Simulation summary

Fr2NiMnF6 (R3m)
functional: r2SCAN+U
mean atoms-in-molecules (AIM) charge on Fr: 0.94 e
mean atoms-in-molecules (AIM) charge on Ni: 1.45 e
mean atoms-in-molecules (AIM) charge on Mn: 1.64 e
mean atoms-in-molecules (AIM) charge on F: -0.83 e

SrSn2S4 (Pnma)
functional: r2SCAN+rVV10
mean atoms-in-molecules (AIM) charge on Sr: 1.57 e
mean atoms-in-molecules (AIM) charge on Sn: 1.37 e
mean atoms-in-molecules (AIM) charge on S: -1.08 e

Hf2Ni2Sn (Cmmm)
functional: DFT-r2SCAN
mean atoms-in-molecules (AIM) charge on Hf: 1.52 e
mean atoms-in-molecules (AIM) charge on Ni: -1.16 e
mean atoms-in-molecules (AIM) charge on Sn: -0.73 e

KNaCmNbO5 (P4/nmm)
functional: DFT-r2SCAN
mean atoms-in-molecules (AIM) charge on K: 0.85 e
mean atoms-in-molecules (AIM) charge on Na: 0.87 e
⟨q_Bader⟩(Cm): 2.15 e
mean atoms-in-molecules (AIM) charge on Nb: 2.70 e
mean atoms-in-molecules (AIM) charge on O: -1.32 e

MgAgAuGa (F-43m)
functional: DFT-r2SCAN
mean atoms-in-molecules (AIM) charge on Mg: 1.63 e
mean atoms-in-molecules (AIM) charge on Ag: -0.48 e
mean atoms-in-molecules (AIM) charge on Au: -1.36 e
mean atoms-in-molecules (AIM) charge on Ga: 0.22 e

Sc2TiPtN (P4/mmm)
functional: DFT-r2SCAN
mean atoms-in-molecules (AIM) charge on Sc: 1.64 e
mean atoms-in-molecules (AIM) charge on Ti: 1.43 e
mean atoms-in-molecules (AIM) charge on Pt: -2.73 e
mean atoms-in-molecules (AIM) charge on N: -1.97 e

Sr3AgAl3 (C2/m)
functional: DFT-r2SCAN
mean atoms-in-molecules (AIM) charge on Sr: 1.28 e
mean atoms-in-molecules (AIM) charge on Ag: -1.30 e
mean atoms-in-molecules (AIM) charge on Al: -0.85 e

Cu8GaGe2 (Immm)
functional: DFT-r2SCAN
mean atoms-in-molecules (AIM) charge on Cu: 0.01 e
mean atoms-in-molecules (AIM) charge on Ga: 0.19 e
mean atoms-in-molecules (AIM) charge on Ge: -0.14 e

Ti4GeC2S (P-6m2)
functional: DFT-r2SCAN
mean atoms-in-molecules (AIM) charge on Ti: 1.60 e
mean atoms-in-molecules (AIM) charge on Ge: -1.02 e
mean atoms-in-molecules (AIM) charge on C: -2.04 e
mean atoms-in-molecules (AIM) charge on S: -1.29 e

YNi2Ge (R-3m)
functional: DFT-r2SCAN
mean atoms-in-molecules (AIM) charge on Y: 1.71 e
mean atoms-in-molecules (AIM) charge on Ni: -0.65 e
mean atoms-in-molecules (AIM) charge on Ge: -0.41 e

MgPd6As (P4/mmm)
functional: DFT-r2SCAN
mean atoms-in-molecules (AIM) charge on Mg: 1.62 e
mean atoms-in-molecules (AIM) charge on Pd: -0.30 e
mean atoms-in-molecules (AIM) charge on As: 0.21 e

Fe3Ni3Al2 (Pmmm)
functional: DFT-r2SCAN
mean atoms-in-molecules (AIM) charge on Fe: -0.06 e
mean atoms-in-molecules (AIM) charge on Ni: -1.12 e
mean atoms-in-molecules (AIM) charge on Al: 1.78 e

Fr2LuAgBr6 (Fm-3m)
functional: r2SCAN+rVV10
mean atoms-in-molecules (AIM) charge on Fr: 0.87 e
mean atoms-in-molecules (AIM) charge on Ag: 0.57 e
mean atoms-in-molecules (AIM) charge on Lu: 2.02 e
mean atoms-in-molecules (AIM) charge on Br: -0.72 e

Rb2NaLuCl6 (Fm-3m)
functional: r2SCAN+rVV10
mean atoms-in-molecules (AIM) charge on Rb: 0.90 e
mean atoms-in-molecules (AIM) charge on Na: 0.88 e
mean atoms-in-molecules (AIM) charge on Lu: 2.12 e
mean atoms-in-molecules (AIM) charge on Cl: -0.80 e

Sr2Mg5In3 (Ibam)
functional: DFT-r2SCAN
mean atoms-in-molecules (AIM) charge on Sr: 1.35 e
mean atoms-in-molecules (AIM) charge on Mg: 0.94 e
mean atoms-in-molecules (AIM) charge on In: -2.46 e

Rh4Ge3As (Pm)
functional: DFT-r2SCAN
mean atoms-in-molecules (AIM) charge on Rh: -0.34 e
mean atoms-in-molecules (AIM) charge on Ge: 0.43 e
mean atoms-in-molecules (AIM) charge on As: 0.09 e

AlCrWO6 (P-31c)
functional: r2SCAN+U
mean atoms-in-molecules (AIM) charge on Al: 2.59 e
mean atoms-in-molecules (AIM) charge on Cr: 1.98 e
mean atoms-in-molecules (AIM) charge on W: 3.21 e
mean atoms-in-molecules (AIM) charge on O: -1.30 e

Ca4AgZn (P4/mmm)
functional: DFT-r2SCAN
mean atoms-in-molecules (AIM) charge on Ca: 1.15 e
mean atoms-in-molecules (AIM) charge on Ag: -2.26 e
mean atoms-in-molecules (AIM) charge on Zn: -2.33 e

Ca4PtSn3 (Pmm2)
functional: DFT-r2SCAN
mean atoms-in-molecules (AIM) charge on Ca: 1.38 e
mean atoms-in-molecules (AIM) charge on Pt: -1.92 e
mean atoms-in-molecules (AIM) charge on Sn: -1.19 e

Sr2B2O5 (P21/c)
functional: DFT-r2SCAN
mean atoms-in-molecules (AIM) charge on Sr: 1.66 e
mean atoms-in-molecules (AIM) charge on B: 2.40 e
mean atoms-in-molecules (AIM) charge on O: -1.62 e

Zr3Rh2Ir (Cmmm)
functional: DFT-r2SCAN
mean atoms-in-molecules (AIM) charge on Zr: 1.63 e
mean atoms-in-molecules (AIM) charge on Rh: -1.48 e
mean atoms-in-molecules (AIM) charge on Ir: -1.92 e

ordered Mg1.5Zn1.5As2 (Cm)
functional: DFT-r2SCAN
mean atoms-in-molecules (AIM) charge on Mg: 1.61 e
mean atoms-in-molecules (AIM) charge on Zn: 0.58 e
mean atoms-in-molecules (AIM) charge on As: -1.64 e

HfTi2InC (P4/mmm)
functional: DFT-r2SCAN
mean atoms-in-molecules (AIM) charge on Hf: 1.38 e
mean atoms-in-molecules (AIM) charge on Ti: 1.26 e
mean atoms-in-molecules (AIM) charge on In: -1.51 e
mean atoms-in-molecules (AIM) charge on C: -2.38 e

Sr2Pd3Sb2As (Immm)
functional: DFT-r2SCAN
mean atoms-in-molecules (AIM) charge on Sr: 1.44 e
mean atoms-in-molecules (AIM) charge on Pd: -0.58 e
mean atoms-in-molecules (AIM) charge on Sb: -0.13 e
mean atoms-in-molecules (AIM) charge on As: -0.88 e